Simulation summary

amorphous SiO2 with 4.1 OH/nm², band of the skeletal bend at CH bonded to two C and Ru (mixed with the bend of CH bonded to two C and Ru; skeletal bend at Ru bonded to five C and two O; one mode per cell) at the reacting site before the step O-H* + O-Ru(EtCp)* → (O)2Ru* + EtCpH (earlier: Ru(EtCp)(dmpd) binds at O-H and loses dmpd as Hdmpd; dmpd = 2,4-dimethylpentadienyl), in-plane cell area of 1.5 nm²; r²SCAN+rVV10 (remark: such values missed their lab check in r2SCAN+rVV10; one small patch, and a learned potential made the glass); harmonic vibrational frequency 830 cm^-1
A-type lanthanum(III) oxide, nearest-neighbor N_O–N_O pair, charge +1, spin 1/2, on the O site with 6 La at a mean 2.73 Å and the O site with 4 La at a mean 2.39 Å, about Cs symmetry, nucleus: La with 6 O at 2.35 to 2.78 Å and 1 N at 2.65 Å, 2.65 Å from the atom with the most spin; DD-PBE0 on HSE06 geometries (remark: this charge is never the stable one; the isotropic part lacks core polarization); A_iso(¹³⁹La) 59.2 MHz; anisotropic ¹³⁹La hyperfine coupling constant b (A∥ = a + 2b) 13.5 MHz
beta-MoSi2 (P6222), interstitial P; HSE06 (remark: an unsure finite-size correction; a lower state may be missing; this method missed its lab check); (-1/+1) charge transition level above the VBM 0.12 eV; (-1/+1) charge transition level below the CBM 0.42 eV
amorphous In-Ga-Zn oxide (In:Ga:Zn = 1:2:1), O atom (bonded to 1 In, 1 Ga and 1 Zn; 3.09 Å from the defect) at interstitial H (charge -1; as H on metal; nearest metals In at 1.7 Å, Ga at 2.5 Å, Ga at 3.1 Å, Ga at 3.1 Å and In at 3.2 Å); HSE06 on r²SCAN geometries (remark: such values missed their lab check; a learned potential made the glass; usually not the lowest form at this charge); ¹⁷O C_Q -4.55 MHz
a-In-Ga-O (cation ratio In:Ga = 1:5), O atom (neighbours Ga at 1.92 Å (which has 5 O), Ga at 1.94 Å (5 O), In at 2.11 Å (5 O), Ga at 2.18 Å (5 O); 2.43 Å from the defect) at an O vacancy holding two H (charge 0; as two H on metals; the missing O was bonded to 1 In and 2 Ga; nearest metals Ga at 2.0 Å, In at 2.0 Å, Ga at 2.4 Å, Ga at 3.0 Å and Ga at 3.2 Å); LAK ΔSCF on r²SCAN geometries (remark: not checked against measurements; a learned potential made the glass); EB(O 1s) − ⟨EB(O 1s, defect-free film)⟩ -0.42 eV
a free-standing (100) film of 8 cation layers cut from tetragonal (P42/nmc) HfO2, indexed on a 3.6 × 3.6 × 5.2 Å cell, 2×1 cell, bare; r²SCAN+rVV10 (remark: not checked against measurements; it may have no barrier to the lower form; only metastable); effective CN in cation plane 1, counted from the surface of higher vacuum energy 4.6; effective CN in cation plane 2, counted from the surface of higher vacuum energy 6.5; effective CN in cation plane 3, counted from the surface of higher vacuum energy 6.5; effective CN in cation plane 4, counted from the surface of higher vacuum energy 6.7; effective CN in cation plane 5, counted from the surface of higher vacuum energy 6.6; effective CN in cation plane 6, counted from the surface of higher vacuum energy 6.9
GaMe3 adsorbed on a free monolayer of MoSe2, undissociated, 0.66 molecules/nm²; RPBE-D3//r²SCAN+rVV10 (remark: not checked against measurements); ΔE_ads (negative means binding) -0.57 eV
one aluminum atom adsorbed on the bare (0001) face of β-phase Si3N4; transition-state theory on r²SCAN+rVV10 (remark: this method missed its lab check on barriers; the search for paths was incomplete; a saddle lies slightly off the traced path; it lies within the top layers, so is no ordinary adatom; the program warned about an electronic state; the surface is metastable, as it has a lower form); adatom hop rate per path along the easy diffusion direction at 25 °C 5.5e-15 s⁻¹; adatom hop rate per path along the easy diffusion direction at 100 °C 1.7e-09 s⁻¹; adatom hop rate per path along the easy diffusion direction at 250 °C 0.0030 s⁻¹; adatom hop rate per path along the easy diffusion direction at 400 °C 8.7 s⁻¹
tetragonal lead titanium oxide (P4mm, #99), Ca_Pb defect; DD-RSH-CAM; shortest Ca–O separation, defect charge 0 2.38 angstrom; calcium displacement from the lattice site in the 0 charge state 0.10 angstrom
added bromine atom in amorphous Ti37Al27C36, not ZPE-corrected, mean across cells; RPBE on rescaled r²SCAN geometries (remark: not checked against measurements; the chain of hops may not join up in DFT; for H in metallic glasses such barriers are mostly above the measured ones; a learned potential made the glass); energy barrier to permeation per permeating atom measured from gas-phase Br2 3.42 eV
monoclinic zirconium oxide (P2_1/c, #14), nearest-neighbor Cl_O–Va_O pair, charge 0, spin 1/2, on the O site with 3 Zr at a mean 2.09 Å and the O site with 3 Zr at a mean 2.09 Å, about C1 symmetry, nucleus: Zr with 7 O at 2.06 to 2.25 Å, 3.36 Å from the atom with the most spin; PBEsol on HSE06 geometries (remark: hardly checked against measurements for such a metal; much of the isotropic part may be the PAW potential's error; the isotropic part is numerically unsure by about 3 MHz; the orbital term is left out, and may be large; the isotropic part lacks core polarization); ⁹¹Zr isotropic hyperfine coupling constant -3.78 MHz
hafnium zirconate (HfZrO4) (P2_1, #4), Sc_Hf defect, ordered alloy, chemical potentials referenced to the elemental phases; r²SCAN with HSE06 band edges (remark: not checked against measurements); formation energy for EF in the middle of the band gap 0.83 eV; stable charge state q at midgap EF -1 e
hexagonal germanium oxide, Ni_i defect, dopant-favourable growth limit, μ_Ni − μ_Ni(elemental) = -0.22 eV; r²SCAN with HSE06 band edges (remark: a lower state may be missing; an unsure finite-size correction; not checked against measurements); charge-state +3 formation energy (EF at the VB maximum) -4.95 eV; charge-state +2 formation energy (EF at the VB maximum) -4.83 eV; formation energy for EF in the middle of the band gap 0.66 eV
gaseous Zn(MeCp)2, name: bis(methylcyclopentadienyl)zinc; binary-encounter-Bethe (BEB) theory on G0W0 levels//ωB97X-D3(BJ) (remark: not checked against measurements); electron energy at the ionization cross section maximum 74 eV
CF2 on 1 ML Cl-capped Ge(111) (one Cl atop each top Ge), undissociated, 0.80 molecules/nm²; HSE06-D3//r²SCAN+rVV10 (remark: not checked against measurements; at best metastable, as a reacted form is lower in r2SCAN+rVV10); ΔE_ads (negative means binding) -0.11 eV
V_Ga(H)_2 defect near the interface of an Al2O3 overlayer on GaN(0001), 0.8 Å into the GaN from its (0001) gallium-face interface with Al2O3 (interface 1); r2SCAN (remark: one site in one model; shallow levels aren't counted; includes a wider rearrangement of the stack); energetically favoured charge state with EF at the top of the GaN valence band 4 e; charge state with the lowest formation energy for EF at the CBM of GaN -1 e
intermediate in the aqueous cleavage of the Sn-O bond of Sn(OH)3-OSn(OH)2CH3 (a cluster model of a tin-oxo resist) by HF with H3O⁺, 3 further explicit waters, etchant at 1 mol/L, its parts already together, a path on which the metal first binds the new group; at this point: with the bond whole and a new group other than water on the metal; B3LYP-D4/C-PCM; Sn–O(leaving group) distance 2.141 angstrom; d(Sn–F) of the new bond 2.018 angstrom; entering group–reaction centre–leaving group bond angle 171 °
the aqueous cleavage of the Si-F bond of Si(SiH3)3-F (a cluster model of silicon after a halogen's etch) by water, no further explicit waters, etchant at 1 mol/L, direct path with no adduct; DLPNO-CCSD(T)/CBS//B3LYP-D4 plus ωB97M-V/SMD solvation (remark: this method missed its lab check; the change with temperature is unreliable); common logarithm of the transition-state theory (TST) rate per bond per second in pure water at 80 °C -8.7; common logarithm of the transition-state theory (TST) rate per bond per second in pure water at 160 °C -5.6
cubic osmium monosilicide (OsSi) (Pm-3m, #221), freestanding 0.76-nm-thick (111)-oriented thin film, 9-atomic-layer slab with two Si-terminated surfaces; RPBE on rescaled r²SCAN geometries (remark: this method missed its lab check on elements' work functions); Φ 5.03 eV
amorphous In-Ga-Zn oxide (In:Ga:Zn = 1:1:2), Ga atom (bonded to 4 O and 1 H; to 4 O without the defect; 1.76 Å from the defect) at interstitial H (charge -1; as H on metal; nearest metals Zn at 1.6 Å, Ga at 1.8 Å, Zn at 2.9 Å, Ga at 3.0 Å and Ga at 3.3 Å); r2SCAN (remark: not checked against measurements; a learned potential made the glass; usually not the lowest form at this charge; includes a lasting rearrangement of the glass; without the cell's charged background, about 0.2 eV higher per unit of positive charge; with the core hole its sign may differ); initial-state Ga 1s binding energy relative to the average for gallium in the defect-free film -0.22 eV; initial-state Ga 1s core-level shift (CLS) from the same atom's binding energy in the pristine structure -0.35 eV
missing O atom with N added, near the boundary of amorphous HfO2 on amorphous SiO2, 1.2 Å from interface 1 on the amorphous HfO2 side; HSE06 (remark: one site in one model; a nearby site is lower; a lower state of another sort isn't counted; a lower structure may be missing; not checked against measurements); binding energy Eb referenced to an isolated N atom, positive for a bound state, for the Fermi level at the middle of the amorphous HfO2 band gap 4.60 eV
a-InGaZnO (In:Ga:Zn = 4:1:1), In atom (bonded to 5 O; 2.57 Å from the defect) at interstitial H (charge -1; as a hydroxyl; nearest metals Zn at 2.4 Å, In at 2.6 Å, In at 2.7 Å, In at 3.0 Å and In at 3.3 Å); HSE06 on r²SCAN geometries (remark: such values missed their lab check, which had only other elements; a learned potential made the glass; metals trap two of the electrons, and in HSE06 such forms are almost never as stable as charge +1; includes a lasting rearrangement of the glass); ¹¹⁵In C_Q -143 MHz
a-InGaZnO (In:Ga:Zn = 3:1:1), 14 Zn atoms, quenched structure 7, no defects; LAK on r²SCAN geometries (remark: such values missed their lab check; a learned potential made the glass); mean absolute ⁶⁷Zn NQCC (C_Q) over all Zn nuclei 22.8 MHz; mean zinc-67 quadrupolar coupling magnitude C_Q for the 11 atoms with 4 oxygen nearest neighbours 22.8 MHz; mean zinc-67 quadrupolar coupling magnitude C_Q for the 3 atoms with 5 oxygen nearest neighbours 23.1 MHz
LiF(100) facet, ligand transfer F* + ZrCl4 → Cl* + ZrFCl3, which hands Cl to a top Li atom (originally bonded to 5 F), surface area of 1.18 nm² per cell; HSE06-D3(BJ)//r²SCAN+rVV10 (remark: not checked against measurements); E(most strongly bound state found) − E(separated reactants) -1.48 eV; ΔEr from the lowest-energy bound state found to the separated products 1.45 eV